Simulation summary

| Crystal | System | Functional | Remark | O-H stretching mode frequency (harmonic) [cm-1] | O-H bond length [angstrom] | Bader charge of H [e] |
|---|---|---|---|---|---|---|
| interstitial H in a non-crystalline In-Ga-Mg mixed oxide (In:Ga:Mg = 1:1:1 by moles of metal) | charge -1, as a hydroxyl whose O is bonded to Mg at 1.99 Å, In at 2.23 Å, In at 2.26 Å, with the next O 1.7 Å from H | DFT (r2SCAN) | a learned potential made the glass; this method's wavenumbers just missed their lab check | 3068 | 0.996 | 0.63 |
| H interstitial in an amorphous In-Hf mixed oxide (In:Hf = 5:1 by moles of metal) | charge -1, as a hydroxyl whose O is bonded to In at 2.12 Å, In at 2.31 Å, Hf at 2.33 Å, with the next O 1.94 Å from H | DFT (r2SCAN) | a learned potential made the glass; this method's wavenumbers just missed their lab check | 3412 | 0.983 | 0.63 |
| interstitial H in a non-crystalline Al-Sn-Zn mixed oxide (Al:Sn:Zn = 1:2:4 by moles of metal) | charge +1, as a hydroxyl whose O is bonded to Al at 1.88 Å, Sn at 2.09 Å, with the next O 2.06 Å from H | DFT (r2SCAN) | a learned potential made the glass; this method's wavenumbers just missed their lab check | 3511 | 0.977 | 0.60 |
| interstitial H in a non-crystalline In-Sn-Zn mixed oxide (In:Sn:Zn = 3:1:2 by moles of metal) | charge -1, as a hydroxyl whose O is bonded to Zn at 2.00 Å, Zn at 2.12 Å, In at 2.24 Å, with the next O 2.29 Å from H | DFT (r2SCAN) | a learned potential made the glass; this method's wavenumbers just missed their lab check | 3620 | 0.971 | 0.56 |
| interstitial H in amorphous In-Sn-Zn oxide (In:Sn:Zn = 1:1:1) | charge +1, as a hydroxyl whose O is bonded to Zn at 1.95 Å, In at 2.12 Å, Zn at 2.14 Å, with the next O 1.57 Å from H | DFT (r2SCAN) | a learned potential made the glass; this method's wavenumbers just missed their lab check | 2731 | 1.015 | 0.63 |
| interstitial H in a non-crystalline In-Hf-Zn mixed oxide (In:Hf:Zn = 3:1:2 by moles of metal) | charge +1, as a hydroxyl whose O is bonded to In at 2.13 Å, Hf at 2.32 Å, In at 2.54 Å, with the next O 1.71 Å from H | DFT (r2SCAN) | a learned potential made the glass; this method's wavenumbers just missed their lab check | 3373 | 0.983 | 0.61 |
| interstitial H in amorphous Sn-Zn oxide (Sn:Zn = 1:1) | charge -1, as a hydroxyl whose O is bonded to Zn at 2.02 Å, Sn at 2.16 Å, Zn at 2.18 Å, with the next O 1.73 Å from H | DFT (r2SCAN) | a learned potential made the glass; this method's wavenumbers just missed their lab check | 3232 | 0.988 | 0.62 |
| interstitial H in a non-crystalline In-Sn-Zn mixed oxide (In:Sn:Zn = 4:1:1 by moles of metal) | charge +1, as a hydroxyl whose O is bonded to Sn at 2.05 Å, In at 2.42 Å, with the next O 1.63 Å from H | DFT (r2SCAN) | a learned potential made the glass; this method's wavenumbers just missed their lab check | 3138 | 0.993 | 0.61 |
| H interstitial in an amorphous In-Zn mixed oxide (In:Zn = 1:1 by moles of metal) | charge +1, as a hydroxyl whose O is bonded to In at 2.08 Å, In at 2.32 Å, In at 2.39 Å, with the next O 1.52 Å from H | DFT (r2SCAN) | a learned potential made the glass; this method's wavenumbers just missed their lab check | 2737 | 1.013 | 0.63 |
| H interstitial in an amorphous In-W mixed oxide (In:W = 5:1 by moles of metal) | charge +1, as a hydroxyl whose O is bonded to In at 2.13 Å, In at 2.33 Å, with the next O 2.52 Å from H | DFT (r2SCAN) | a learned potential made the glass; this method's wavenumbers just missed their lab check | 3732 | 0.968 | 0.57 |
| H interstitial in an amorphous Ga-Sn mixed oxide (Ga:Sn = 1:1 by moles of metal) | charge +1, as a hydroxyl whose O is bonded to Ga at 2.15 Å, Sn at 2.21 Å, Sn at 2.49 Å, with the next O 2.16 Å from H | DFT (r2SCAN) | a learned potential made the glass; this method's wavenumbers just missed their lab check | 3641 | 0.973 | 0.60 |
| H interstitial in an amorphous Sn-Zn mixed oxide (Sn:Zn = 1:2 by moles of metal) | charge +1, as a hydroxyl whose O is bonded to Zn at 2.04 Å, Sn at 2.16 Å, Sn at 2.26 Å, with the next O 2.05 Å from H | DFT (r2SCAN) | a learned potential made the glass; this method's wavenumbers just missed their lab check | 3536 | 0.979 | 0.62 |
| interstitial H in a non-crystalline In-Si-Zn mixed oxide (In:Si:Zn = 3:1:2 by moles of metal) | charge -1, as a hydroxyl whose O is bonded to Zn at 1.94 Å, In at 2.08 Å, with the next O 1.67 Å from H | DFT (r2SCAN) | a learned potential made the glass; this method's wavenumbers just missed their lab check | 3437 | 0.976 | 0.62 |